Computed values

crystal, symmetry, case, functional, remark, result
"initially bare Au(111), after adsorbing 3.4 Cl per nm²", -, 0.87 nm² cell, RPBE//r2SCAN+rVV10, r2SCAN+rVV10 missed its lab check on level shifts, work function 5.54 eV; work function change relative to the unmodified surface 0.54 eV
adlayer of atomic Al on Al/Cu-terminated θ-CuAl2(101), -, cell cross-section 1.41 nm^2, rev-vdW-DF2, at best metastable in rev-vdW-DF2, WF at 17.1 per nm² 4.14 eV; average Bader charge per adsorbate at a coverage of 17.1 nm⁻² 0.11 e
WC, P-6m2, "free-standing 0.71 nm thick (0001) film, 5 atomic layers, both faces W-terminated, with 6.8 N atoms/nm² adsorbed in an ordered layer on the top face", RPBE on rescaled r2SCAN geometries, this method missed its lab check on elements' work functions, average work function of the top and bottom surfaces 5.27 eV
NbSi2, P6222, "free-standing 1.62 nm thick (10-10) film, 23 atomic layers, both faces Si-terminated and cut 0.66 Å above the next Si layer", PBEsol on rescaled r2SCAN geometries, this method missed its lab check on elements' work functions, work function 4.39 eV
Mo, Im-3m, "freestanding (110) thin film (t = 2.9 nm), 13 atomic planes, ordered array of 7.1 F adatoms per nm² on the upper surface", r²SCAN, this method missed its lab check on elements' work functions, average work function of the top and bottom surfaces 4.87 eV
"initially bare ZrN(100), after adsorbing 4.8 F per nm²", -, 0.84 nm² cell, rev-vdW-DF2//r2SCAN+rVV10, -, work function 5.47 eV; work function change relative to the unmodified surface 2.75 eV
adlayer of hfac on Ir(100), -, "1.86 nm² cell, hfac: hexafluoroacetylacetonate", rev-vdW-DF2, "a forced packing, past saturation", WF at 3.2 per nm² 6.52 eV; average Bader charge per adsorbate at a coverage of 3.2 nm⁻² -0.74 e; WF at 3.8 per nm² 6.43 eV; average Bader charge per adsorbate at a coverage of 3.8 nm⁻² -0.75 e
Re, P63/mmc, "free-standing [10-10] nanowire (d = 1.05 nm), periodic cell containing 28 atoms", PBEsol on rescaled r2SCAN geometries, this method missed its lab check on elements' work functions, work function 4.54 eV
TaC, Fm-3m, "freestanding (100) thin film (t = 2.23 nm), 10-layer slab", PBEsol on rescaled r2SCAN geometries, this method missed its lab check on elements' work functions, work function 3.79 eV
Al3Hf, I4/mmm, "freestanding (112) thin film (t = 0.94 nm), D0₂₂ structure, 4 atomic layers", r²SCAN, this method missed its lab check on elements' work functions, work function 4.15 eV
CH3O adlayer/Al-terminated D0₂₃-ZrAl3(110), -, cell cross-section 1.47 nm^2, rev-vdW-DF2, the surface itself rearranges, WF at 8.2 per nm² 2.15 eV; average Bader charge per adsorbate at a coverage of 8.2 nm⁻² -0.95 e; WF at 10.9 per nm² 2.75 eV; average Bader charge per adsorbate at a coverage of 10.9 nm⁻² -0.92 e
adsorbed layer of Ni atoms on Al-terminated NiAl(100), -, cell cross-section 1.0 nm^2, rev-vdW-DF2, -, WF at 23.1 per nm² 4.91 eV; average Bader charge per adsorbate at a coverage of 23.1 nm⁻² -0.49 e
initially unpassivated palladium (100) surface with chlorine adsorbed to an areal density of 9.9 atoms/nm², -, 1.21 nm^2 surface supercell, rev-vdW-DF2//r2SCAN+rVV10, its electronic state is in doubt; r2SCAN+rVV10 missed its lab check on level shifts; r2SCAN+rVV10's magnetism here may be an artefact, work function 6.20 eV; work function change relative to the unmodified surface 0.81 eV
AuAl2, Fm-3m, "freestanding (110) thin film (t = 2.34 nm), 11-layer slab", r²SCAN, this method missed its lab check on elements' work functions, work function 4.63 eV
initially unpassivated rhodium (111) surface with chlorine adsorbed to an areal density of 4.0 atoms/nm², -, 0.75 nm^2 surface supercell, rev-vdW-DF2//r2SCAN+rVV10, r2SCAN+rVV10 missed its lab check on level shifts; r2SCAN+rVV10's magnetism here may be an artefact, work function 5.22 eV; work function change relative to the unmodified surface -0.23 eV
Ta2Si, I4/mcm, "freestanding (110) thin film (t = 0.29 nm), 3 atomic layers, Ta termination top and bottom, bulk-truncated d12(Ta–Si) = 0.75 Å", r²SCAN, "this method missed its lab check on elements' work functions; the relaxation wasn't fully converged; magnetic here, unlike the bulk, perhaps spuriously", work function 3.94 eV
Pt2Al3, P-3m1, "free-standing [2-1-10] nanowire (d = 0.98 nm), modeled as a periodic Al12Pt8 cell of 20 atoms", r²SCAN, this method missed its lab check on elements' work functions; partly reconstructed from the ideal cut, work function 4.36 eV
MoP, P-6m2, "freestanding (0001) thin film (t = 3.02 nm), 19 atomic layers, Mo-terminated on both sides, ordered N adlayer of 5.5 atoms/nm² on the top surface", RPBE on rescaled r2SCAN geometries, this method missed its lab check on elements' work functions, average work function of the top and bottom surfaces 4.28 eV
HfN, Fm-3m, "freestanding (100) thin film (t = 1.13 nm), 5-layer slab", r²SCAN, this method missed its lab check on elements' work functions, work function 2.12 eV
OsAl, Pm-3m, "free-standing [111] nanowire (d = 0.45 nm), modeled as a periodic Al3Os3 cell of 6 atoms", r²SCAN, this method missed its lab check on elements' work functions, work function 4.48 eV